Simulation summary

| Compound | System | Theory | Remark | n-type SBH (polarization away from the interface) [eV] | Electron barrier height for polarization directed toward the interface [eV] | p-type Schottky barrier with polarisation pointing away from the interface [eV] | Hole injection barrier at the electrode to which the polarization points [eV] |
|---|---|---|---|---|---|---|---|
| FE BaTiO$_{3}$ (tetragonal, P4mm, (001) orientation) contacted on both sides by TiN(001) electrodes shorted together | 16 cation planes thick, ending in TiO2 below and BaO above, rock-salt TiN strained to fit the film, abrupt single-domain model, polarized toward the top interface | RPBE on r²SCAN+rVV10 geometries | the same calculation in HSE06 missed its lab check; the electrode is strained by up to 6.1%; carriers spilled into the film in r2SCAN+rVV10, so barriers and fields reflect a pinned band edge, not the interface | -0.04 | -0.22 | 1.94 | 2.12 |
| zero-bias junction of FE Hf$_{0.5}$Zr$_{0.5}$O$_{2}$(001) (Pca2_1) with N-terminated WN(0001) on both sides | 8-cation-layer film, cation-ordered, WN electrodes (NiAs structure) strained to the film's lattice, monodomain, sharp interfaces, polarization referenced to the cubic fluorite phase | PBEsol on r²SCAN+rVV10 geometries | the same calculation in HSE06 missed its lab check; the electrode is strained by up to 7.2%; the relaxation didn't fully converge; an electrode reconstructed | 1.13 | 2.48 | 2.95 | 1.60 |
| P4mm KNbO$_{3}$(001) ferroelectric capacitor with NiO$_{2}$-terminated LaNiO$_{3}$(001) top and bottom electrodes in short circuit | ferroelectric thickness 17 cation layers, KO terminal planes, cubic perovskite LaNiO$_{3}$ contacts strained to match the film, ideally abrupt interfaces, one domain | PBEsol with a finer k-mesh on r²SCAN+rVV10 geometries | the same calculation in HSE06 missed its lab check; sensitive to spin; carriers spilled into the film in r2SCAN+rVV10, so barriers and fields reflect a pinned band edge, not the interface | 1.69 | 1.10 | -0.15 | 0.44 |
| a shorted capacitor of polar (Pca21) Hf0.5Zr0.5O2 (001) between TaN(001) electrodes | 8 cation planes thick, ordered alloy, rock-salt TaN strained to fit the film, abrupt single-domain model, polarization counted from cubic fluorite | r²SCAN+rVV10 | the same calculation in HSE06 missed its lab check; the electrode is strained by up to 6.9% | 1.38 | 1.02 | 3.23 | 3.58 |